Simulation summary

r²SCAN gives HfTi2Ru3 (P4/mmm) a 450 nm reflectance of 60 %, a 550 nm reflectance of 57 %, a 633 nm reflectance of 58 % and a 650 nm reflectance of 57 %.